crystal	symmetry	case	functional	remark	result
Ti3C2N	Immm	-	r2SCAN	-	energy below which phonons contribute half of the electrical resistivity at 77 K 26 meV
NaBS2O8	P2/c, No. 13	free holes	r2SCAN with spin–orbit coupling	The holes are so heavy that they may hop rather than move in bands, which the calculation assumes	Seebeck coefficient (1e+18 cm⁻³ doping, 900 K) 807 uV/K; Seebeck coefficient (1e+19 cm⁻³ doping, 900 K) 608 uV/K; Seebeck coefficient (1e+20 cm⁻³ doping, 900 K) 410 uV/K; Seebeck coefficient (1e+21 cm⁻³ doping, 900 K) 216 uV/K